Relaxed structures from a DFT study of these cases:
- an O vacancy with added H near the interface of orthorhombic HfO2(100) on amorphous SiO2
- an O vacancy near the interface of orthorhombic HfO2(100) on amorphous SiO2

They can include metastable forms and reference structures, such as a clean host or a free molecule. Learned potentials proposed many of the starting structures, and made any amorphous part.

A periodic cell (HHf50O173Si37, net moment 1 μB), relaxed in HSE06:
261
Lattice="11.2608 0 0 0.0512 11.2991 0 0 0 25.829" pbc="T T T"
O 9.637 7.954 0.003
O 11.161 10.208 0.04
O 6.71 1.057 0.127
O 2.865 6 0.139
O 4.925 7.638 0.224
O 9.268 1.874 0.26
O 0.335 6.751 0.312
O 7.229 8.836 0.273
O 4.873 4.141 0.408
O 2.442 10.912 0.39
Hf 2.393 1.823 0.944
Hf 9.067 4.093 0.935
Hf 1.084 4.945 0.952
Hf 3.537 9.287 1.098
Hf 11.241 8.555 1.187
Hf 5.876 2.776 1.334
Hf 4.606 5.862 1.278
Hf 6.798 10.679 1.26
Hf 10.413 0.593 1.429
Hf 8.185 7.363 1.399
O 4.216 1.595 1.786
O 10.856 3.683 1.838
O 8.748 10.693 1.752
O 6.54 6.18 1.872
O 1.841 8.416 1.896
O 7.658 3.31 2.4
O 2.003 3.377 2.423
O 5.308 10.043 2.406
O 0.93 1.079 2.453
O 3.189 5.553 2.638
O 8.842 5.577 2.569
O 9.875 7.891 2.55
O 6.456 1.005 2.708
O 4.138 7.869 2.652
O 10.984 10.176 2.674
O 0.705 6.109 2.94
O 5.28 3.99 3.015
O 7.471 8.619 2.992
O 3.008 10.671 3.025
O 9.755 1.611 3.101
Hf 4.588 0.5 3.6
Hf 0.249 2.823 3.602
Hf 7.018 5.084 3.63
Hf 2.4 7.283 3.608
Hf 9.228 9.643 3.71
Hf 7.912 1.791 4.008
Hf 3.409 4.044 3.997
Hf 10.25 6.264 4.01
Hf 5.624 8.545 3.966
Hf 1.25 10.821 3.981
O 3.473 1.953 4.46
O 10.285 4.208 4.51
O 5.793 6.485 4.477
O 1.246 8.739 4.508
O 8.058 11.043 4.526
O 0.497 1.274 5.029
O 7.264 3.541 5.036
O 9.523 8.061 5.048
O 5.032 10.305 5.018
O 2.733 5.79 5.099
O 1.655 3.529 5.187
O 8.421 5.794 5.2
O 6.141 1.28 5.286
O 3.923 8.038 5.256
O 10.666 10.322 5.253
O 9.114 2.003 5.749
O 4.646 4.238 5.705
O 0.16 6.499 5.718
O 6.913 8.78 5.682
O 2.437 11.032 5.725
Hf 2.276 1.787 6.259
Hf 9.056 4.056 6.271
Hf 4.544 6.307 6.261
Hf 0.064 8.585 6.263
Hf 6.806 10.837 6.267
Hf 10.305 0.606 6.61
Hf 5.822 2.851 6.631
Hf 1.347 5.1 6.635
Hf 8.078 7.389 6.588
Hf 3.607 9.623 6.617
O 10.884 3.947 7.148
O 6.382 6.211 7.111
O 1.897 8.482 7.134
O 4.098 1.724 7.169
O 8.628 10.758 7.163
O 0.815 1.127 7.619
O 9.855 7.919 7.636
O 5.367 10.185 7.635
O 7.594 3.416 7.688
O 3.131 5.627 7.667
O 8.737 5.657 7.818
O 11 10.165 7.822
O 6.473 1.132 7.914
O 1.982 3.36 7.853
O 4.236 7.929 7.868
O 0.756 6.219 8.344
O 7.486 8.509 8.339
O 9.716 1.711 8.402
O 5.241 3.937 8.392
O 3.031 10.763 8.378
Hf 4.69 0.626 8.924
Hf 0.172 2.84 8.895
Hf 6.913 5.195 8.886
Hf 2.476 7.378 8.877
Hf 9.192 9.677 8.864
Hf 10.165 6.365 9.183
Hf 1.195 10.807 9.206
Hf 7.867 1.904 9.299
Hf 3.421 4.015 9.281
Hf 5.662 8.641 9.281
O 5.646 6.551 9.694
O 1.223 8.729 9.678
O 10.25 4.305 9.786
O 3.488 1.96 9.937
O 8.213 11.192 9.938
O 0.569 1.237 10.194
O 2.724 5.775 10.227
O 9.56 8.101 10.223
O 5.109 10.407 10.214
O 1.555 3.531 10.44
O 7.243 3.704 10.366
O 8.367 5.941 10.383
O 10.648 10.311 10.355
O 6.119 1.435 10.549
O 3.851 8.148 10.582
O 4.598 4.265 11.042
O 0.028 6.481 11.05
O 6.934 8.88 10.958
O 9.015 2.182 11.075
O 2.246 10.854 11.145
Hf 4.429 6.355 11.442
Hf 0.105 8.607 11.421
Hf 2.182 1.642 11.534
Hf 8.997 4.242 11.457
Hf 6.646 10.903 11.611
Hf 9.807 0.385 11.658
Hf 1.223 5.039 11.773
Hf 8.188 7.529 11.841
Hf 5.921 3.035 12.062
O 6.363 6.287 12.154
Hf 3.289 9.513 12.31
O 10.816 3.849 12.428
O 1.75 8.31 12.381
O 8.358 10.92 12.558
O 2.801 5.946 12.751
O 3.488 0.996 12.942
O 2.176 3.358 12.929
O 9.854 8.236 12.868
O 10.944 10.415 12.944
O 8.812 5.78 12.966
O 6.09 1.233 13.054
Si 11.125 2.318 13.059
O 5.153 10.33 13.059
O 7.529 3.763 13.171
O 4.59 7.593 13.238
O 4.704 3.465 13.591
Si 6.091 7.121 13.587
O 7.264 8.179 13.556
Si 4.802 0.501 13.753
O 0.735 5.794 13.893
Si 10.295 9.353 13.993
Si 7.854 5.099 14.113
Si 3.22 3.501 14.196
O 2.746 9.858 14.23
Si 2.316 6.145 14.312
H 0.139 5.345 14.498
O 0.045 2.586 14.644
O 6.515 5.91 14.618
O 0.29 8.771 14.818
O 2.958 4.879 15.041
O 9.15 9.638 15.101
O 2.459 7.433 15.224
Si 1.858 8.955 15.203
O 2.909 2.383 15.338
O 4.798 0.7 15.373
O 8.764 4.961 15.446
O 0.375 0.289 15.956
Si 11.134 1.815 16.036
Si 4.106 1.879 16.29
O 9.551 1.752 16.388
O 9.45 7.364 16.405
O 5.071 3.178 16.511
Si 9.148 8.957 16.581
Si 9.389 5.785 16.709
O 1.755 9.527 16.737
O 10.828 5.082 16.993
O 0.639 2.707 17.152
Si 0.516 10.486 17.151
O 7.504 3.062 17.303
O 7.717 9.146 17.363
O 10.371 9.678 17.379
Si 8.77 2.188 17.726
Si 6.047 3.566 17.733
O 3.639 1.452 17.797
Si 11.132 3.834 18.015
O 8.633 5.554 18.095
O 6.104 5.136 18.155
O 0.707 0.073 18.49
O 8.277 0.886 18.528
O 9.795 3.104 18.591
Si 7.036 8.91 18.838
O 5.564 2.708 19.013
Si 7.338 5.809 18.997
O 5.424 9.011 19.132
O 7.322 7.386 19.248
Si 4.219 1.855 19.275
O 0.741 4.317 19.26
O 1.29 6.872 19.643
O 7.717 9.983 19.834
Si 8.445 0.09 19.916
O 0.613 9.351 19.966
Si 0.312 10.917 19.975
O 4.619 0.517 20.063
O 10.024 11.123 20.242
O 3.296 2.681 20.34
Si 1.185 5.411 20.33
O 7.477 5.096 20.431
O 3.088 8.675 20.422
Si 1.548 8.201 20.529
Si 4.69 8.763 20.576
O 2.646 5.101 20.909
O 1.022 0.436 21.118
O 7.916 1.016 21.105
O 5.094 4.357 21.189
O 5.218 7.43 21.326
Si 3.581 3.902 21.4
Si 4.67 0.18 21.65
O 0.19 5.49 21.612
O 5.082 9.918 21.644
Si 6.585 4.641 21.695
O 1 7.93 22.033
O 7.23 3.297 22.281
O 3.271 0.418 22.363
O 5.73 1.096 22.449
Si 7.223 1.697 22.358
Si 1.702 0.649 22.548
O 6.486 5.78 22.842
Si 0.43 6.599 22.78
Si 5.458 7.032 22.878
O 3.374 3.654 22.994
O 1.399 2.123 23.14
O 4.072 6.71 23.622
O 10.338 6.72 23.648
O 8.059 1.374 23.716
O 6.158 8.233 23.732
O 1.238 10.87 23.653
O 1.605 6.232 23.808
Si 2.52 2.839 24.11
Si 2.806 6.957 24.634
O 3.32 1.736 24.951
Si 7.9 1.893 25.218
Si 10.139 6.41 25.243
O 2.638 8.475 25.155
Si 5.855 8.675 25.236
Si 1.143 11.05 25.237
O 1.871 3.563 25.47
O 10.632 4.767 25.502
O 7.417 3.392 25.588
O 5.186 10.094 25.631
O 0.582 1.216 25.757
O 8.595 5.867 25.8

A periodic cell (HHf50O173Si37, net moment 1 μB), relaxed in HSE06:
261
Lattice="11.2608 0 0 0.0512 11.2991 0 0 0 25.829" pbc="T T T"
O 9.649 7.979 0.016
O 11.172 10.228 0.044
O 6.725 1.075 0.132
O 2.88 6.015 0.172
O 4.943 7.644 0.223
O 9.28 1.903 0.279
O 0.341 6.769 0.335
O 7.241 8.851 0.264
O 4.883 4.155 0.419
O 2.454 10.924 0.396
Hf 2.405 1.842 0.949
Hf 9.079 4.117 0.946
Hf 1.093 4.961 0.955
Hf 3.551 9.293 1.088
Hf 11.253 8.579 1.197
Hf 5.889 2.794 1.344
Hf 4.624 5.875 1.295
Hf 6.809 10.691 1.257
Hf 10.425 0.615 1.436
Hf 8.197 7.386 1.404
O 4.227 1.614 1.791
O 10.866 3.703 1.848
O 8.76 10.713 1.752
O 6.558 6.197 1.881
O 1.854 8.436 1.899
O 7.672 3.329 2.412
O 2.015 3.399 2.429
O 5.314 10.065 2.401
O 0.942 1.1 2.463
O 8.857 5.595 2.573
O 4.152 7.886 2.644
O 9.887 7.911 2.558
O 6.469 1.022 2.712
O 3.214 5.574 2.663
O 10.995 10.198 2.677
O 0.722 6.124 2.949
O 5.294 4.007 3.023
O 7.479 8.649 2.984
O 3.017 10.692 3.037
O 9.769 1.628 3.113
Hf 4.597 0.52 3.6
Hf 0.262 2.843 3.61
Hf 7.033 5.101 3.638
Hf 2.415 7.303 3.61
Hf 9.239 9.665 3.711
Hf 7.922 1.811 4.013
Hf 3.42 4.061 4.009
Hf 10.264 6.283 4.012
Hf 5.633 8.566 3.959
Hf 1.259 10.843 3.986
O 3.482 1.969 4.468
O 10.301 4.225 4.522
O 5.806 6.507 4.478
O 1.249 8.758 4.504
O 8.066 11.062 4.527
O 0.507 1.297 5.046
O 7.276 3.559 5.046
O 9.531 8.081 5.046
O 5.043 10.323 5.016
O 2.739 5.81 5.112
O 1.668 3.545 5.203
O 8.435 5.81 5.198
O 3.928 8.057 5.239
O 6.152 1.299 5.292
O 10.671 10.347 5.254
O 4.657 4.257 5.709
O 0.166 6.517 5.723
O 6.923 8.8 5.675
O 2.441 11.053 5.731
O 9.124 2.02 5.758
Hf 2.286 1.803 6.27
Hf 9.07 4.074 6.277
Hf 4.551 6.329 6.259
Hf 0.072 8.605 6.256
Hf 6.821 10.856 6.262
Hf 10.321 0.634 6.62
Hf 5.831 2.872 6.639
Hf 1.352 5.12 6.644
Hf 8.082 7.404 6.58
Hf 3.619 9.641 6.605
O 6.393 6.219 7.103
O 1.91 8.504 7.119
O 4.11 1.736 7.171
O 10.894 3.96 7.17
O 8.639 10.79 7.166
O 0.833 1.145 7.648
O 9.859 7.938 7.627
O 5.38 10.204 7.631
O 7.605 3.429 7.695
O 3.143 5.642 7.676
O 8.742 5.669 7.811
O 4.253 7.945 7.839
O 11.004 10.182 7.811
O 6.494 1.146 7.921
O 1.986 3.38 7.882
O 0.763 6.242 8.337
O 7.494 8.532 8.322
O 9.739 1.739 8.421
O 5.243 3.946 8.395
O 3.045 10.773 8.371
Hf 4.717 0.628 8.908
Hf 0.189 2.873 8.935
Hf 6.914 5.207 8.885
Hf 2.491 7.408 8.864
Hf 9.199 9.69 8.854
Hf 10.165 6.391 9.167
Hf 1.202 10.814 9.187
Hf 7.881 1.93 9.306
Hf 3.412 4.056 9.298
Hf 5.671 8.656 9.272
O 1.214 8.749 9.643
O 5.658 6.571 9.671
O 10.272 4.332 9.808
O 3.518 1.954 9.942
O 8.255 11.222 9.954
O 0.557 1.246 10.242
O 2.717 5.821 10.226
O 9.559 8.127 10.208
O 5.126 10.427 10.217
O 10.657 10.323 10.342
O 7.255 3.714 10.372
O 8.375 5.954 10.374
O 1.613 3.533 10.517
O 3.865 8.172 10.527
O 6.138 1.452 10.557
O 6.954 8.907 10.938
O 4.62 4.289 11.016
O 11.272 6.543 11.001
O 9.041 2.2 11.089
O 2.255 10.84 11.101
Hf 4.422 6.383 11.427
Hf 0.128 8.629 11.41
Hf 2.236 1.592 11.47
Hf 8.995 4.256 11.466
Hf 9.815 0.397 11.623
Hf 6.661 10.917 11.615
Hf 1.194 5.187 11.82
Hf 8.202 7.547 11.828
Hf 5.887 3.049 12.061
O 6.354 6.328 12.133
O 1.807 8.266 12.298
Hf 3.334 9.502 12.309
O 10.826 3.852 12.41
O 8.38 10.944 12.553
O 2.956 5.781 12.782
O 9.859 8.279 12.839
O 3.468 0.911 12.93
O 10.967 10.451 12.931
O 8.785 5.792 12.953
O 6.077 1.256 13.058
O 1.894 3.166 13.102
O 5.199 10.331 13.064
H 10.209 1.625 13.159
Si 0.182 2.594 13.247
O 7.46 3.799 13.175
O 4.594 7.689 13.157
O 4.499 3.367 13.511
O 7.272 8.217 13.535
Si 6.08 7.18 13.551
O 0.741 5.804 13.707
Si 4.808 0.493 13.753
Si 10.317 9.374 13.981
Si 7.818 5.137 14.109
O 2.765 9.811 14.204
Si 3.097 3.428 14.283
Si 2.212 6.06 14.271
O 6.473 5.962 14.589
O 0.084 2.643 14.833
O 0.318 8.767 14.769
O 2.807 4.795 15.087
O 9.191 9.645 15.111
O 2.477 7.364 15.158
Si 1.887 8.878 15.164
O 4.811 0.678 15.373
O 2.864 2.282 15.405
O 8.706 4.971 15.442
O 0.417 0.272 16.003
Si 11.142 1.779 16.164
Si 4.112 1.829 16.316
O 9.501 7.35 16.381
O 9.551 1.677 16.469
O 5.033 3.168 16.489
Si 9.2 8.937 16.584
Si 9.409 5.768 16.677
O 1.805 9.45 16.698
O 10.801 5.01 17.017
O 7.477 3.071 17.23
Si 0.594 10.42 17.152
O 0.605 2.626 17.335
O 7.773 9.129 17.381
O 10.434 9.64 17.384
Si 8.704 2.184 17.743
Si 6.03 3.586 17.689
O 3.688 1.397 17.827
Si 11.066 3.811 18.09
O 6.095 5.157 18.103
O 8.624 5.585 18.063
O 0.93 11.24 18.509
O 8.111 0.927 18.553
O 9.701 3.102 18.638
Si 7.066 8.91 18.85
O 5.566 2.753 18.992
Si 7.331 5.811 18.962
O 5.453 9.051 19.145
Si 4.256 1.86 19.291
O 0.653 4.327 19.334
O 7.299 7.38 19.264
O 1.273 6.889 19.68
Si 8.434 0.108 19.902
O 7.779 9.961 19.851
Si 0.335 10.913 19.972
O 4.709 0.556 20.102
O 0.515 9.334 20.114
O 10.054 11.259 20.064
O 3.302 2.675 20.336
O 7.462 5.071 20.385
Si 1.158 5.426 20.363
O 3.072 8.728 20.374
Si 1.549 8.215 20.567
Si 4.679 8.789 20.567
O 2.628 5.093 20.907
O 1.006 0.448 21.131
O 7.95 0.964 21.161
O 5.081 4.364 21.178
O 5.173 7.442 21.322
Si 3.572 3.902 21.394
Si 4.693 0.193 21.681
Si 6.581 4.637 21.663
O 0.187 5.51 21.66
O 5.06 9.922 21.662
O 1.111 7.91 22.099
O 7.222 3.289 22.252
O 3.277 0.458 22.351
Si 7.242 1.692 22.378
Si 1.705 0.667 22.549
O 5.759 1.074 22.511
O 6.494 5.79 22.799
Si 0.466 6.604 22.825
Si 5.454 7.032 22.864
O 3.378 3.656 22.991
O 1.395 2.137 23.149
O 4.083 6.693 23.633
O 8.095 1.413 23.734
O 10.366 6.765 23.672
O 6.16 8.229 23.722
O 1.259 10.885 23.66
O 1.617 6.193 23.865
Si 2.523 2.851 24.112
Si 2.826 6.95 24.652
O 3.323 1.747 24.954
Si 7.915 1.919 25.234
O 2.656 8.475 25.155
Si 5.868 8.68 25.226
Si 1.156 11.069 25.242
Si 10.151 6.435 25.258
O 1.883 3.578 25.476
O 10.641 4.788 25.51
O 7.426 3.415 25.604
O 5.198 10.1 25.621
O 0.595 1.234 25.765
O 8.606 5.891 25.806

A periodic cell (HHf50O173Si37, charge -1), relaxed in HSE06:
261
Lattice="11.2608 0 0 0.0512 11.2991 0 0 0 25.829" pbc="T T T"
O 9.649 7.969 0.011
O 11.171 10.217 0.043
O 6.722 1.066 0.126
O 2.881 6.008 0.161
O 4.941 7.638 0.229
O 9.279 1.887 0.26
O 0.346 6.766 0.324
O 7.241 8.848 0.268
O 4.889 4.157 0.403
O 2.452 10.92 0.396
Hf 9.075 4.109 0.942
Hf 2.398 1.836 0.955
Hf 1.096 4.96 0.968
Hf 3.549 9.296 1.108
Hf 11.25 8.57 1.201
Hf 5.883 2.79 1.336
Hf 4.62 5.866 1.301
Hf 6.807 10.689 1.266
Hf 10.419 0.608 1.437
Hf 8.194 7.379 1.405
O 8.756 10.709 1.749
O 4.223 1.613 1.788
O 10.863 3.693 1.839
O 6.556 6.194 1.875
O 1.851 8.43 1.897
O 7.662 3.323 2.4
O 2.007 3.39 2.424
O 5.31 10.055 2.405
O 0.938 1.091 2.455
O 3.188 5.565 2.647
O 8.853 5.589 2.567
O 9.881 7.905 2.558
O 6.46 1.018 2.707
O 4.145 7.877 2.652
O 10.988 10.192 2.677
O 0.709 6.121 2.939
O 5.282 4.019 3.003
O 7.475 8.642 2.983
O 3.014 10.684 3.027
O 9.759 1.625 3.101
Hf 4.594 0.516 3.609
Hf 0.252 2.837 3.612
Hf 7.029 5.099 3.639
Hf 2.409 7.298 3.62
Hf 9.234 9.658 3.722
Hf 7.914 1.805 4.016
Hf 3.413 4.059 4.009
Hf 10.257 6.278 4.02
Hf 5.63 8.56 3.973
Hf 1.256 10.835 3.99
O 3.478 1.969 4.457
O 10.289 4.221 4.51
O 5.799 6.5 4.472
O 1.245 8.753 4.502
O 8.058 11.057 4.522
O 0.499 1.288 5.028
O 7.264 3.555 5.035
O 9.522 8.075 5.049
O 5.035 10.319 5.019
O 2.735 5.804 5.103
O 1.659 3.542 5.189
O 8.428 5.805 5.196
O 3.923 8.052 5.246
O 6.142 1.294 5.285
O 10.672 10.336 5.256
O 9.118 2.017 5.742
O 4.648 4.252 5.702
O 0.168 6.516 5.713
O 6.915 8.794 5.676
O 2.442 11.049 5.722
Hf 2.274 1.803 6.272
Hf 9.056 4.069 6.283
Hf 4.543 6.324 6.271
Hf 0.066 8.6 6.274
Hf 6.807 10.855 6.279
Hf 10.307 0.625 6.624
Hf 5.815 2.865 6.649
Hf 1.349 5.115 6.648
Hf 8.077 7.401 6.596
Hf 3.611 9.64 6.623
O 10.886 3.964 7.148
O 6.385 6.212 7.101
O 1.902 8.503 7.126
O 4.095 1.729 7.169
O 8.632 10.771 7.153
O 0.823 1.139 7.617
O 9.858 7.927 7.628
O 5.371 10.199 7.637
O 7.589 3.427 7.685
O 3.133 5.642 7.667
O 8.73 5.667 7.813
O 4.245 7.939 7.846
O 10.992 10.181 7.828
O 6.471 1.147 7.913
O 1.98 3.377 7.861
O 0.758 6.234 8.333
O 7.487 8.524 8.323
O 9.718 1.735 8.382
O 5.225 3.939 8.398
O 3.037 10.771 8.377
Hf 4.689 0.649 8.944
Hf 0.178 2.865 8.92
Hf 6.904 5.202 8.897
Hf 2.491 7.383 8.882
Hf 9.189 9.69 8.876
Hf 10.167 6.372 9.182
Hf 1.202 10.802 9.211
Hf 7.878 1.917 9.304
Hf 3.396 4.021 9.332
Hf 5.661 8.658 9.282
O 5.652 6.57 9.673
O 1.212 8.727 9.653
O 10.231 4.32 9.776
O 8.213 11.21 9.903
O 3.47 1.96 9.956
O 0.541 1.23 10.172
O 2.723 5.8 10.233
O 9.558 8.111 10.209
O 5.111 10.427 10.22
O 7.252 3.709 10.368
O 8.363 5.956 10.379
O 10.649 10.303 10.378
O 6.125 1.452 10.547
O 1.538 3.535 10.474
O 3.853 8.172 10.536
O 6.947 8.9 10.933
O 4.617 4.284 11.035
O 11.276 6.501 11.022
O 9.06 2.193 11.05
O 2.215 10.848 11.134
Hf 4.414 6.387 11.441
Hf 0.13 8.588 11.415
Hf 8.998 4.259 11.464
Hf 2.114 1.644 11.555
Hf 6.671 10.92 11.606
Hf 9.887 0.428 11.669
Hf 8.202 7.554 11.833
Hf 1.196 5.112 11.908
Hf 5.904 3.055 12.073
O 6.354 6.334 12.139
O 1.794 8.296 12.338
Hf 3.311 9.541 12.328
O 10.775 3.847 12.452
O 8.4 10.922 12.501
O 2.939 5.867 12.789
O 9.865 8.293 12.849
O 3.475 0.937 12.922
O 6.1 1.25 13.047
O 2.13 3.302 12.955
O 8.792 5.818 12.956
O 10.969 10.484 12.999
Si 11.162 2.377 13.139
O 5.193 10.34 13.062
O 7.5 3.807 13.168
O 4.604 7.7 13.177
H 9.74 1.718 13.308
O 7.276 8.227 13.536
O 4.657 3.425 13.59
Si 6.086 7.186 13.557
Si 4.811 0.51 13.738
O 0.748 5.802 13.771
Si 10.315 9.383 13.998
Si 7.837 5.146 14.107
Si 3.176 3.491 14.221
O 2.751 9.84 14.234
Si 2.227 6.094 14.299
O 6.497 5.973 14.597
O 0.172 2.583 14.715
O 0.302 8.775 14.813
O 2.895 4.844 15.073
O 9.172 9.648 15.117
O 2.473 7.396 15.2
Si 1.875 8.905 15.194
O 4.824 0.697 15.363
O 2.913 2.346 15.355
O 8.72 4.975 15.45
O 0.415 0.276 15.996
Si 11.193 1.809 16.082
Si 4.128 1.867 16.284
O 9.597 1.753 16.405
O 9.491 7.36 16.4
O 5.086 3.173 16.506
Si 9.186 8.946 16.585
Si 9.422 5.774 16.68
O 1.784 9.476 16.736
O 10.83 5.045 17.015
O 0.665 2.671 17.244
Si 0.562 10.448 17.16
O 7.522 3.06 17.286
O 7.753 9.133 17.376
O 10.404 9.663 17.398
Si 8.784 2.186 17.723
Si 6.067 3.567 17.718
O 3.679 1.437 17.799
Si 11.131 3.822 18.048
O 6.123 5.137 18.142
O 8.651 5.575 18.076
O 0.793 0.006 18.513
O 8.258 0.888 18.517
O 9.787 3.093 18.622
Si 7.065 8.908 18.845
O 5.589 2.72 19.01
Si 7.362 5.809 18.979
O 5.452 9.028 19.141
Si 4.249 1.859 19.272
O 0.726 4.321 19.3
O 7.325 7.383 19.266
O 1.307 6.88 19.67
O 7.757 9.977 19.843
Si 8.457 0.101 19.905
Si 0.334 10.912 19.988
O 4.652 0.53 20.074
O 0.573 9.337 20.054
O 10.049 11.182 20.207
O 3.32 2.683 20.337
O 7.495 5.089 20.414
Si 1.192 5.418 20.35
O 3.096 8.712 20.407
Si 1.567 8.208 20.557
Si 4.701 8.781 20.575
O 2.655 5.098 20.921
O 1.036 0.442 21.13
O 7.924 1.01 21.107
O 5.106 4.365 21.187
O 5.205 7.441 21.331
Si 3.597 3.902 21.401
O 0.204 5.501 21.638
Si 4.689 0.191 21.659
Si 6.602 4.648 21.68
O 5.096 9.928 21.652
O 1.077 7.917 22.077
O 7.245 3.303 22.273
O 3.288 0.43 22.367
Si 7.24 1.704 22.359
O 5.748 1.104 22.464
Si 1.718 0.659 22.557
O 6.506 5.794 22.822
Si 0.464 6.599 22.809
Si 5.465 7.035 22.878
O 3.396 3.65 22.996
O 1.413 2.134 23.146
O 4.087 6.697 23.631
O 8.077 1.389 23.718
O 10.365 6.744 23.662
O 6.162 8.236 23.733
O 1.254 10.88 23.661
O 1.625 6.207 23.842
Si 2.534 2.848 24.119
Si 2.828 6.954 24.651
O 3.329 1.742 24.958
Si 7.911 1.905 25.221
O 2.659 8.476 25.154
Si 5.863 8.678 25.24
Si 1.153 11.061 25.246
Si 10.154 6.426 25.255
O 1.885 3.574 25.476
O 10.644 4.784 25.51
O 7.428 3.404 25.588
O 5.193 10.098 25.631
O 0.591 1.227 25.759
O 8.606 5.883 25.8
